crystal & space group & system & method & remark & result \\
\hline
orthorhombic NiSi & Pnma, no. 62 & isostructural with MnP, axes chosen so that b < a < c, one-dimensional strain normal to (010), lateral dimensions held constant & RPBE & not well converged with the k-mesh, so an early peak may not be real; past the first instability in r2SCAN & σ_true (tension, ε = 37%) 30.4 GPa; σ_true (tension, ε = 39%) 29.8 GPa \\
W & Im3̄m, no. 229 & ordered alloy with Pt substituting for 1 of 16 W atoms, W₁₅Pt cell in Pm-3m, no net charge, uniaxial-stress tension in [100], other stress components zero & RPBE & - & σ_true (tension, ε = 1%) 3.04 GPa; σ_true (tension, ε = 2.5%) 7.15 GPa; σ_true (tension, ε = 5%) 12.7 GPa; σ_true (tension, ε = 7.5%) 16.6 GPa; σ_true (tension, ε = 10%) 18.5 GPa; σ_true (tension, ε = 12.5%) 19.1 GPa \\
hexagonal WC & P6̄m2, no. 187 & WC structure, under uniaxial tensile stress along [101̄1] & r2SCAN & - & σ_true (tension, ε = 1%) 6.67 GPa; σ_true (tension, ε = 2.5%) 16.1 GPa; σ_true (tension, ε = 5%) 29.6 GPa; σ_true (tension, ε = 7.5%) 40.0 GPa; σ_true (tension, ε = 10%) 46.5 GPa; σ_true (tension, ε = 12.5%) 48.4 GPa \\
cubic ZrN & Fm3̄m, no. 225 & under uniaxial tension along [111], all other stress components relaxed & RPBE & past the first instability in r2SCAN & σ_true (tension, ε = 35%) 79.2 GPa; σ_true (tension, ε = 37.5%) 81.0 GPa; σ_true (tension, ε = 40%) 82.0 GPa; σ_true (tension, ε = 42.5%) 82.4 GPa; σ_true (tension, ε = 45%) 81.7 GPa; σ_true (tension, ε = 47.5%) 80.2 GPa \\
TiB2 & P6/mmm & AlB2-type structure, in tension along [10-10], other stresses relaxed & RPBE & - & σ_true (tension, ε = 1%) 5.89 GPa; σ_true (tension, ε = 2.5%) 14.1 GPa; σ_true (tension, ε = 5%) 26.4 GPa; σ_true (tension, ε = 7.5%) 36.6 GPa; σ_true (tension, ε = 10%) 44.1 GPa; σ_true (tension, ε = 12.5%) 49.1 GPa \\
hexagonal Ge & P6₃/mmc, no. 194 & hexagonal-diamond structure, in tension along [0001], other stresses relaxed & PBEsol & - & σ_true (tension, ε = 15%) 13.8 GPa; σ_true (tension, ε = 17.5%) 14.0 GPa; σ_true (tension, ε = 20%) 13.6 GPa \\
tetragonal Ti₂N & P4₂/mnm, no. 136 & anti-rutile-type structure, in tension along [001], other stresses relaxed & RPBE & - & σ_true (tension, ε = 30%) 36.3 GPa; σ_true (tension, ε = 32.5%) 35.9 GPa; σ_true (tension, ε = 35%) 35.4 GPa \\
cubic AlAs & F4̄3m, no. 216 & under uniaxial tension along [210], all other stress components relaxed & r2SCAN & - & σ_true (tension, ε = 1%) 1.03 GPa; σ_true (tension, ε = 2.5%) 2.54 GPa; σ_true (tension, ε = 5%) 5.04 GPa; σ_true (tension, ε = 7.5%) 7.35 GPa; σ_true (tension, ε = 10%) 9.56 GPa; σ_true (tension, ε = 12.5%) 11.5 GPa \\
cubic BAs & F4̄3m, no. 216 & under uniaxial strain perpendicular to (110), in-plane lattice parameters fixed & RPBE & - & σ_true (tension, ε = 18%) 28.4 GPa; σ_true (tension, ε = 21%) 29.5 GPa; σ_true (tension, ε = 24%) 29.7 GPa; σ_true (tension, ε = 27%) 29.3 GPa; σ_true (tension, ε = 30%) 28.3 GPa \\
tetragonal Al₃V & I4/mmm, no. 139 & D022 structure, [110] tensile loading, all other stress components relaxed to zero & r2SCAN & - & σ_true (tension, ε = 15%) 24.5 GPa; σ_true (tension, ε = 17.5%) 25.5 GPa; σ_true (tension, ε = 20%) 25.3 GPa; σ_true (tension, ε = 22.5%) 23.8 GPa \\
cubic BaF₂ & Fm3̄m, no. 225 & C1 (fluorite) structure, fully relaxed tensile deformation in the [100] direction & RPBE & - & σ_true (tension, ε = 15%) 9.77 GPa \\
Cu & Fm-3m & ordered alloy with W on 1 of 16 Cu sites, neutral Cu15W cell of symmetry Im-3m, in tension along [110], other stresses relaxed & RPBE & - & σ_true (tension, ε = 1%) 1.09 GPa; σ_true (tension, ε = 2.5%) 2.36 GPa; σ_true (tension, ε = 5%) 3.70 GPa; σ_true (tension, ε = 6.2%) 3.99 GPa; σ_true (tension, ε = 7%) 4.00 GPa; σ_true (tension, ε = 7.5%) 4.04 GPa \\
cubic InAs & F4̄3m, no. 216 & under uniaxial tension along [211], all other stress components relaxed & PBEsol & - & σ_true (tension, ε = 1%) 0.72 GPa; σ_true (tension, ε = 2.5%) 1.80 GPa; σ_true (tension, ε = 5%) 3.57 GPa; σ_true (tension, ε = 7.5%) 5.23 GPa; σ_true (tension, ε = 10%) 6.71 GPa; σ_true (tension, ε = 12.5%) 7.99 GPa \\
cubic ZnCu & Pm3̄m, no. 221 & under uniaxial tension along [111], all other stress components relaxed & RPBE & - & σ_true (tension, ε = 1%) 1.91 GPa; σ_true (tension, ε = 2.5%) 4.24 GPa \\
cubic RuSi & Pm3̄m, no. 221 & pulled along [111] under a steady isostatic pressure of 4 GPa, otherwise free to deform, stress and strain zeroed after pressurization & PBEsol & past the first instability in r2SCAN & σ_true (tension, ε = 25%) 23.9 GPa; σ_true (tension, ε = 27.5%) 23.9 GPa; σ_true (tension, ε = 30%) 23.9 GPa; σ_true (tension, ε = 32.5%) 23.7 GPa; σ_true (tension, ε = 35%) 23.6 GPa; σ_true (tension, ε = 37.5%) 23.4 GPa \\
RhSi & P213 & B20 structure, in tension along [110], other stresses relaxed & r2SCAN & - & σ_true (tension, ε = 11.1%) 18.0 GPa; σ_true (tension, ε = 11.5%) 18.0 GPa; σ_true (tension, ε = 12.5%) 18.4 GPa; σ_true (tension, ε = 12.8%) 17.9 GPa; σ_true (tension, ε = 13.1%) 17.5 GPa; σ_true (tension, ε = 13.8%) 16.0 GPa \\
cubic GaSb & F4̄3m, no. 216 & under uniaxial strain perpendicular to (100), in-plane lattice parameters fixed & RPBE & - & σ_true (tension, ε = 1.2%) 0.78 GPa; σ_true (tension, ε = 3%) 1.91 GPa; σ_true (tension, ε = 6%) 3.66 GPa; σ_true (tension, ε = 9%) 5.18 GPa; σ_true (tension, ε = 12%) 6.49 GPa; σ_true (tension, ε = 15%) 7.60 GPa \\
hexagonal TaN & P6̄2m, no. 189 & ε-phase, [0001] tension, all other stress components relaxed & PBEsol & past the first instability in r2SCAN & σ_true (tension, ε = 35%) 78.5 GPa; σ_true (tension, ε = 37.5%) 78.0 GPa; σ_true (tension, ε = 40%) 76.9 GPa \\
PtAl2 & Fm-3m & fluorite-type structure, in tension along [210], other stresses relaxed & PBEsol & past the first instability in r2SCAN & σ_true (tension, ε = 25%) 23.9 GPa; σ_true (tension, ε = 27.5%) 25.3 GPa; σ_true (tension, ε = 30%) 26.2 GPa; σ_true (tension, ε = 32.5%) 26.5 GPa; σ_true (tension, ε = 35%) 26.0 GPa; σ_true (tension, ε = 37.5%) 24.5 GPa \\
orthorhombic PtSi & Pnma, no. 62 & MnP-type, b < a < c, uniaxial tension along [001], all other stress components relaxed & PBEsol & in r2SCAN the structure is unstable, or nearly so, even before it's strained & σ_true (tension, ε = 13.8%) 16.0 GPa; σ_true (tension, ε = 14.4%) 15.9 GPa; σ_true (tension, ε = 15%) 15.1 GPa \\
tetragonal W₅Si₃ & I4/mcm, no. 140 & W₅Si₃ structure, under uniaxial tensile stress along [110] & RPBE & past the first instability in r2SCAN & σ_true (tension, ε = 12.5%) 24.2 GPa; σ_true (tension, ε = 15%) 24.7 GPa; σ_true (tension, ε = 17.5%) 24.7 GPa; σ_true (tension, ε = 20%) 23.8 GPa \\
orthorhombic HfSi₂ & Cmcm, no. 63 & C49-type, c < a < b, uniaxial tensile stress along [100], other stress components zero & PBEsol & past the first instability in r2SCAN & σ_true (tension, ε = 12.5%) 18.4 GPa; σ_true (tension, ε = 15%) 20.4 GPa; σ_true (tension, ε = 17.5%) 21.6 GPa; σ_true (tension, ε = 20%) 22.1 GPa; σ_true (tension, ε = 20.6%) 22.0 GPa; σ_true (tension, ε = 21.2%) 21.9 GPa \\
orthorhombic ZrO₂ & Pca2₁, no. 29 & polar orthorhombic, shortest axis b and longest a, tensile loading along [100] with the other five stress components relaxed & PBEsol & - & σ_true (tension, ε = 1%) 2.90 GPa; σ_true (tension, ε = 2.5%) 6.85 GPa; σ_true (tension, ε = 3.8%) 9.62 GPa; σ_true (tension, ε = 4.4%) 10.7 GPa; σ_true (tension, ε = 5%) 11.6 GPa; σ_true (tension, ε = 5.6%) 12.2 GPa \\
Mo & Im-3m & ordered alloy with La on 1 of 16 Mo sites, neutral Mo15La cell of symmetry Pm-3m, in tension along [100], other stresses relaxed & RPBE & - & σ_true (tension, ε = 1%) 3.16 GPa; σ_true (tension, ε = 2.5%) 7.55 GPa; σ_true (tension, ε = 5%) 13.8 GPa; σ_true (tension, ε = 7.5%) 18.4 GPa; σ_true (tension, ε = 8.8%) 19.6 GPa; σ_true (tension, ε = 10%) 20.1 GPa \\
ZrAl3 & I4/mmm & D023 structure, in tension along [001], other stresses relaxed & RPBE & - & σ_true (tension, ε = 1%) 1.79 GPa; σ_true (tension, ε = 2.5%) 4.29 GPa; σ_true (tension, ε = 5%) 8.17 GPa; σ_true (tension, ε = 7.5%) 11.6 GPa; σ_true (tension, ε = 10%) 14.5 GPa; σ_true (tension, ε = 12.5%) 16.7 GPa \\
Ru & P6₃/mmc, no. 194 & ordered alloy with W substituting for 1 of 16 Ru atoms, neutral Ru₁₅W supercell, space group P6̄m2, uniaxial tension along [0001], all other stress components relaxed & RPBE & - & σ_true (tension, ε = 11.9%) 40.9 GPa; σ_true (tension, ε = 12.5%) 39.5 GPa; σ_true (tension, ε = 12.8%) 39.0 GPa; σ_true (tension, ε = 13.1%) 38.7 GPa; σ_true (tension, ε = 13.4%) 38.3 GPa; σ_true (tension, ε = 13.8%) 38.0 GPa \\
Al3Sc & Pm-3m & L12 structure, in uniaxial strain normal to (110), lateral lattice held & RPBE & - & σ_true (tension, ε = 1.2%) 2.01 GPa; σ_true (tension, ε = 3%) 4.55 GPa; σ_true (tension, ε = 6%) 7.54 GPa; σ_true (tension, ε = 9%) 8.98 GPa; σ_true (tension, ε = 12%) 9.93 GPa; σ_true (tension, ε = 15%) 11.0 GPa \\
AlN & P63mc & ordered alloy with Bi on 1 of 8 N sites, wurtzite structure, neutral Al8N7Bi cell of symmetry P3m1, in tension along [0001], other stresses relaxed & r2SCAN & - & σ_true (tension, ε = 10%) 20.8 GPa \\
rhombohedral Sb₂Te₃ & R3̄m, no. 166 & tetradymite structure, uniaxial tension along [21̄1̄0], other stresses relaxed & optB88-vdW & - & σ_true (tension, ε = 1%) 0.49 GPa; σ_true (tension, ε = 2.5%) 1.17 GPa; σ_true (tension, ε = 5%) 2.21 GPa \\
cubic VN & Fm3̄m, no. 225 & under uniaxial tension along [111], all other stress components relaxed & RPBE & in r2SCAN the structure is unstable, or nearly so, even before it's strained & σ_true (tension, ε = 15%) 37.8 GPa; σ_true (tension, ε = 17.5%) 44.9 GPa; σ_true (tension, ε = 20%) 52.3 GPa; σ_true (tension, ε = 22.5%) 59.6 GPa; σ_true (tension, ε = 25%) 66.3 GPa; σ_true (tension, ε = 27.5%) 72.3 GPa \\
cubic CdSe & F4̄3m, no. 216 & under uniaxial tension along [111], all other stress components relaxed & RPBE & - & σ_true (tension, ε = 13.8%) 5.33 GPa; σ_true (tension, ε = 15%) 5.01 GPa \\
hexagonal Co & P6₃/mmc, no. 194 & under uniaxial tension along [21̄1̄0], all other stress components relaxed & RPBE & - & σ_true (tension, ε = 1%) 2.27 GPa; σ_true (tension, ε = 2.5%) 5.08 GPa; σ_true (tension, ε = 5%) 8.24 GPa; σ_true (tension, ε = 6.2%) 8.88 GPa; σ_true (tension, ε = 7%) 8.93 GPa; σ_true (tension, ε = 7.5%) 8.92 GPa \\